Q: What does PBEsol+DMFT give for Ru5CoAl4 (P4/mmm)?
A: The largest lasting moment of a d shell in the paramagnet is 0.951 μB, the largest instantaneous moment of a d shell is 1.710 μB and the mass enhancement of the quasiparticles is 1.629.

Q: What does HSE06 hybrid DFT give for cubic NbO3Sr (+1.6% biaxial strain parallel to (111))?
A: The density of states within about 0.2 eV of the Fermi level is 0.173 states/eV per atom.

Task: estimate the HSE06 hybrid DFT result for U2W (I4/mmm).
Answer: density of states within about 0.2 eV of the Fermi level 1.486 states/eV per atom and mean Fermi velocity 3.217 10⁵ m/s

Q: What does r2SCAN+rVV10 give for Ge2In2O5 (P-3m1, #164)?
A: The hole mass (harmonic mean over directions) is 1.199 m_e and the median energy of the optical transitions is 4.554 eV.

Q: What does DFT (PBEsol) give for Ba3N2OZn (P4/mmm, #123)?
A: The volume is 22 Å³ per atom.

Task: estimate the PET-OMAD-S (machine-learned potential) result for Ag2Si3 (P-3m1, #164).
Answer: shear modulus (Hill average) 23.75 GPa, Young's modulus (Hill average) 65.30 GPa, elastic constant C11 125.3 GPa, elastic constant C12 64.71 GPa, elastic constant C13 73.19 GPa and elastic constant C33 107.8 GPa

Task: estimate the DFT (PBEsol) result for CdHg3S4 (Amm2, #38).
Answer: density 6.898 g/cm³, mean distance to the nearest neighbour 2.540 Å, lattice constant a 4.158 Å, lattice constant b 8.309 Å, lattice constant c 11.74 Å and mean distance from the Cd site to its 4 nearest neighbours 2.532 Å

Q: What does r2SCAN+D3(BJ) give for C12H4N2Se2 (P-1, #2)?
A: The formation energy is 0.3 eV per atom.